Computed values

Calculations on the gas-phase dissociation SiCl2(NMe2)2 → SiCl(NMe2)2 + Cl with PBE0-D3(BJ)//ωB97X-D3(BJ) (remark: not checked against measurements) yield a 0 K bond dissociation energy of 4.81 eV.

Calculations on the reaction Co(tmeda)Cl* → Co(tmeda)* + Cl* on Si-terminated CoSi2(111) (tmeda: tetramethylethylenediamine) with harmonic transition-state theory on optB88-vdW//rev-vdW-DF2 (remark: the same calculation in rev-vdW-DF2 missed its lab check on barriers; no saddle was found on the path) yield a log10 of the forward rate constant in s⁻¹ at 200 °C of 12.0, a log10 of the forward rate constant in s⁻¹ at 300 °C of 12.3, a log10 of the forward rate constant in s⁻¹ at 400 °C of 12.6 and a base-10 logarithm of the per-site reverse rate constant in s⁻¹ at 300 °C and unit coverages of 9.1.

With r2SCAN+rVV10//rev-vdW-DF2, we obtain for the reaction Ta(NH)Cl5* → TaCl5* + NH* on N-terminated ε-TaN(10-11) (remark: the same calculation in rev-vdW-DF2 missed its lab check; further bonds break past the saddle) an activation barrier relative to the adsorbed reactant of 1.80 eV.

With HSE06 ΔSCF, we obtain for an N atom (bonded to 4 Si at 1.80 to 2.03 Å; 2.0 Å from the defect's centre; 5.5 Å into the amorphous Si3N4 from the interface) at a Si dangling bond (backed by three N) (charge +1; 6.4 Å into the amorphous Si3N4 from the interface) in a stack of atomistic model 2 of a layer of SiO2 on top of Si3N4 (remark: atoms' shifts narrowly missed their lab check; one small model of the interface) a nitrogen 1s binding energy minus its average over the interior of the amorphous Si3N4 lacking the defect of 2.08 eV.

With ωB97X-D3(BJ), we obtain for gaseous SnFBr3 (name: tribromofluorotin) a zero-point vibrational energy of 0.127 eV, a min. harmonic vib. freq. of 67 cm-1 and a highest harmonic frequency ω_max of 651 cm-1.

With BEEF-vdW + harmonic transition-state theory on rescaled rev-vdW-DF2 geometries and vibrations, we obtain for outdiffusion of atomic hydrogen at the aluminum/iridium-terminated IrAl(110) surface (2.0 H/nm², most stable site at depth 2.15–4.3 Å → most stable subsurface site at depth ≤ 2.15 Å, no tunneling correction) (remark: not checked against measurements) a decimal logarithm of the rate constant k in reciprocal seconds at 200 °C of 9.9, a decimal logarithm of the rate constant k in reciprocal seconds at 300 °C of 10.5 and a decimal logarithm of the rate constant k in reciprocal seconds at 400 °C of 10.8.

With DFT (r2SCAN), we obtain for interstitial H in RuSi in Pm-3m (most stable site, H next to 2 Ru and 2 Si) a H LVM energy (lowest of 3 modes, fixed host) of 98 meV, a ħω_2 of H in the frozen host (ω1 ≤ ω2 ≤ ω3) of 135 meV and a highest H vibrational frequency ħω in the rigid-lattice approximation of 220 meV.

Calculations on the etch step (*O)3Si(CH3) + H2O(g) → (*O)2Si(CH3)(OH) + *OH (H2O breaking the Si-O back bond) on (101)-oriented α-cristobalite SiO2 with 4.9 single surface silanol groups per square nanometer (cell area 1.63 nm²) with r2SCAN+rVV10 (remark: charges from the smooth valence density) yield a transition-state Bader charge q of the reacting silicon atom of 3.12 e and a transition-state Bader charge q of the reacting hydrogen atom of 0.64 e.

With rev-vdW-DF2, we obtain for the reaction cyclo[BBB]* → BBB* on Rh(211) (remark: this method missed its lab check; the saddle has no imaginary mode on a rigid slab; the barrier may be too low, as DFT didn't follow the whole path) an activation barrier relative to the adsorbed reactant of 0.06 eV.

With ωB97M-V//ωB97X-D3(BJ), we obtain for I atom loss from the rearranged gas-phase CCl2I2⁺ ion to give CCl2I⁺ (remark: not checked against measurements) a dissociation energy at 0 K of 0.10 eV.

Calculations on aqueous-phase Si–O bond scission by HF + H3O⁺ in the SiO2 model cluster Si(OH)2F-OSiH3 (associative mechanism, 3 additional explicit waters, preformed etchant complex at 1 mol/L) with PBE0-D3(BJ)/SMD//B3LYP-D4 (remark: this method missed its lab check; the change with temperature is unreliable) yield a log10 of the pseudo-first-order Eyring rate constant per bond in s⁻¹ at 80 °C and 1 mol/L preassociated etchant of 2.6.

With RPBE-D3//r2SCAN+rVV10, we obtain for SiF4 on freestanding 1L-MoS2 (0.72 intact molecules per nm²) (remark: not checked against measurements) an electronic adsorption energy ΔE_ads, exothermic negative of -0.23 eV.

Calculations on a bilayer of GaSe-type Ga2SSe (Se-Ga-Ga-S from the bottom) on H-MoTe2 sliding from AbA BaaB to AbA CbbC stacking (stacking sequence read from the bottom up, capital letters denote anions, lattice-matched by strain) with rev-vdW-DF2 (remark: not checked against measurements) yield a lattice const. of 3.603 Å, a change in the electrostatic potential offset (upper vacuum plateau minus lower) of 13.3 mV and a reversible 2D polarisation P⊥ (half the absolute change in perpendicular dipole moment per unit area) of 0.059 pC/m.

With LDA on r2SCAN geometries, we obtain for the extrinsic stacking fault on (0001) in GaN in P63mc a −eΔφ across the fault, going toward the cation face (φ = electrostatic potential) of -0.265 eV.

Calculations on a Ga atom (bonded to 4 O; 2.72 Å from the defect) at an O vacancy (charge 0; the missing O was bonded to 1 In and 2 Ga; nearest metals Ga at 1.6 Å, In at 1.6 Å, Ga at 2.7 Å, Ga at 3.0 Å and In at 3.2 Å) in amorphous In-Ga oxide (In:Ga = 1:1) with DFT (r2SCAN) (remark: not checked against measurements; a learned potential made the glass; with the core hole its sign may differ) yield an initial-state contribution to the Ga 1s binding energy shift from the average over Ga atoms in the defect-free film of 0.18 eV and a defect-induced initial-state shift in the Ga 1s binding energy of the same atom of 0.36 eV.

Calculations on an In atom (neighbours O at 2.06, 2.19, 2.24 and 2.32 Å; H at 1.73 Å; nearest metal Zn at 2.94 Å; 1.73 Å from the defect) at an O vacancy holding one H (charge +1; as H on metal; the missing O was bonded to 3 Ga and 1 Zn; nearest metals Ga at 2.1 Å, Zn at 2.2 Å, Ga at 2.4 Å, Ga at 2.5 Å and Ga at 3.1 Å) in amorphous InGaZnO4 of low density (5.53 g/cm³) with HSE06 ΔSCF on r2SCAN geometries (remark: not checked against measurements; a learned potential made the glass; the structure isn't a minimum in HSE06; without the cell's charged background, about 0.2 eV higher per unit of positive charge) yield an In 3d XPS binding energy shift vs. the mean over In atoms in the defect-free film of 0.19 eV.

With TASK, we obtain for near-interface Sn_Ga in an a-SiO2/a-InGaZnO4 stack (in the amorphous InGaZnO4, 2.6 Å away from interface 1) (remark: one site in one model; shallow levels aren't counted) an equilibrium charge state over the entire bandgap of amorphous InGaZnO4 of 1 e.

With ωB97M-V//ωB97X-D3(BJ), we obtain for e + (CH2SiH3)2 → SiH3 + SiH3CH2CH2+ + 2e (dissociative ionization, gas phase) (parent molecule: 1,4-disilabutane) (remark: not checked against measurements) a thermodynamic threshold energy at 0 K of 10.50 eV.

With DFT (r2SCAN), we obtain for LuAlSi in Cmcm (r2SCAN structure, axes a < c < b) an average Fermi velocity of 7.75 ×10⁵ m/s.

With RPBE//r2SCAN+rVV10, we obtain for the etch step (*Ge)2(*GeH)GeH + F(g) → (*Ge)2(*GeH)Ge• + HF(g) (F• taking H) on Ge(100)-2×1 with the dangling bond of every dimer atom saturated by one H (cell area 1.28 nm²) (remark: not checked against measurements) a ΔE_rxn with reactants and products at infinite separation of -2.99 eV, a relative energy of the adsorbed product state (separated reactants = 0) of -2.98 eV and an energy required to desorb the volatile reaction product of -0.01 eV.

Calculations on gaseous Ge(dmamp)2 (name: bis(1-dimethylamino-2-methyl-2-propoxo)germanium) with B2GP-PLYP-D3(BJ)//ωB97X-D3(BJ) (remark: not checked against measurements) yield an IP_vert of 7.01 eV and an adiabatic ionization energy of 6.22 eV.

Calculations on bis(1-dimethylamino-2-propoxo)copper adsorbed on bare Cu(111) (0.67 intact molecules per nm²) with r2SCAN+rVV10 (remark: this method missed its lab check; partly dissociated, with a bond stretched by over 18%) yield an electronic adsorption energy ΔE_ads, exothermic negative of -2.81 eV.

Calculations on the initial uptake of tricarbonyl(trimethylenemethane)ruthenium after the inhibitor CF3COOH (100 Pa; a full layer wherever it stays) on bare Ru(0001) as against amorphous SiO2 with 4.1 × 10¹⁴ OH/cm² (P_prec = 10 Pa) with transition-state theory on optB88-vdW//r2SCAN+rVV10 (no better than guessing on published processes) (remark: r2SCAN+rVV10 missed its lab check on sticking probabilities; first steps on ideal surfaces, not a film's selectivity; one patch of a glass that a learned potential made; the reference surface relaxed to a lower form; the slab has a lower form; this approach missed its lab check on selectivity) yield a log10[uptake rate on Ru(0001) / uptake rate on SiO2] at 150 °C of -31.3.

Calculations on the removal of one surface atom as AlF3(g) on bare Al(100) following fluorine adsorption, 12.6 × 10¹⁴ cm⁻² F added (1.27 nm² supercell) with rev-vdW-DF2//r2SCAN+rVV10 (remark: not checked against measurements; a rebuilt layer, which a real surface needn't reach; an upper bound) yield a removal energy at the easiest site found, with any ligands taken from the surface of 3.48 eV.

With PW6B95-D3(BJ)//ωB97X-D3(BJ), we obtain for the reactant complex of the gas-phase reaction CoCp(CO) + SiH(OSiH3)3 → CoH(Si(OSiH3)3)Cp(CO) (triplet; second reactant: a molecular model of a hydride; surface modeled: silica) (remark: not checked against measurements) a relative enthalpy ΔH at 298 K (isolated reactants taken as zero) of -45.3 kJ mol⁻¹.

Calculations on the reaction CH2CH* → C2H2* + H* on Mo(321) with harmonic transition-state theory on r2SCAN+rVV10//rev-vdW-DF2 (remark: the same calculation in rev-vdW-DF2 missed its lab check on barriers) yield a log10 of the forward rate constant in s⁻¹ at 200 °C of 11.0, a log10 of the forward rate constant in s⁻¹ at 300 °C of 11.4, a log10 of the forward rate constant in s⁻¹ at 400 °C of 11.7 and a base-10 logarithm of the per-site reverse rate constant in s⁻¹ at 300 °C and unit coverages of 1.6.

With CCSD(T)//ωB97X-D3(BJ), we obtain for the gas-phase dissociative ionization e⁻ + SiEtF3 → SiF3⁺ + C2H5 + 2 e⁻ (remark: not checked against measurements) a thermodynamic threshold energy at 0 K of 13.27 eV.

With optB88-vdW//rev-vdW-DF2, we obtain for the reaction H2* → 2 H* on Si-terminated hexagonal MoSi2(10-11) (remark: not checked against measurements) an energy of reaction with all species adsorbed separately of -0.79 eV.

With r2SCAN ΔSCF, we obtain for the O atom (of those within 4 Å) whose 1s level changes most at an O vacancy (charge 0) in amorphous oxide with a metal composition of In:Ga:Zn = 1:4:1 (remark: not checked against measurements; a learned potential made the glass; some sites include a lasting rearrangement of the glass) a mean O 1s binding energy of 8 sites minus that of all O atoms in the defect-free film of -0.21 eV, a lowest O 1s core-level shift among 8 sites, relative to the mean O 1s binding energy of the defect-free film of -1.14 eV, a highest of 8 site-resolved oxygen 1s binding-energy shifts, with the oxygen mean in the defect-free film taken as zero of 0.28 eV and an intersite spread in the chemical shift of the O 1s photoelectron binding energy (1σ, 8 sites) of 0.45 eV.

With DFT (r2SCAN), we obtain for an In atom (neighbours O at 2.08, 2.12, 2.22, 2.27 and 2.32 Å; nearest metal In at 2.83 Å; 1.8 Å from the defect) with the most spin in its sphere at an O vacancy (charge +1; the missing O was bonded to 3 In; nearest metals In at 1.8 Å, In at 2.3 Å, In at 2.7 Å, In at 3.8 Å and In at 3.9 Å) in amorphous oxide with a metal composition of In:Ga:Zn = 4:1:1 (remark: not checked against measurements; a learned potential made the glass; it may ionize in a larger cell; this method's Ga and In couplings were 30 to 70% too small in two measured radicals; the isotropic part lacks core polarization; this form is never the stable one in HSE06) an isotropic hyperfine constant A_iso of ¹¹⁵In of 1594 MHz, a ¹¹⁵In hyperfine coupling tensor principal component (smallest in magnitude) of 1549 MHz, a ¹¹⁵In hyperfine coupling tensor principal component (intermediate in magnitude) of 1550 MHz and a ¹¹⁵In hyperfine coupling tensor principal component (largest in magnitude) of 1682 MHz.

With B3LYP-D4/C-PCM, we obtain for the transition state in the aqueous cleavage of the Ge-Ge bond of Ge(GeH3)3-GeH3 (a cluster model of germanium) by HF (3 further explicit waters, etchant at 1 mol/L, direct path with no adduct; at this point: Ge-F forms, Ge-Ge breaks and 4 H transfers) an internuclear distance of the scissile Ge–Ge bond to the leaving group of 3.535 Å, an imag. freq. (abs. value) of 424 cm-1, a forming Ge–F bond distance of 1.886 Å and an entering group–reaction centre–leaving group angle of 178 degrees.

Calculations on Mn single atom + V_S(top) + V_S(bottom), nearest pair, in free-standing 1T-TiS2 monolayer with RPBE on r2SCAN+rVV10 geometries (remark: not checked against measurements; the empty opening is metastable) yield an activation energy for penetration of the sheet from the site where it lands of 0.90 eV.